Calculated properties

crystal; space group; system; theory; energy of substitution [eV]
TiCuAl3; P3m1, trigonal; Zn_Cu defect, 1/6 substitution; DFT-PBEsol; 0.38